Calculated properties

compound, symmetry, method, result
Be2(NH3)B4N4F4, "R3, no. 146", TASK, calculated excess of the least direct gap over the band gap in TASK 0.00 eV
CuV3O8, "P-1, no. 2", PBEsol, bulk modulus 65 GPa
Li2MgSe2, "P-3m1, no. 164", r²SCAN+rVV10, net moment 0.00 μB per atom
Tm2O2(O2), C2/m, r²SCAN, energy of formation -3.34 eV per atom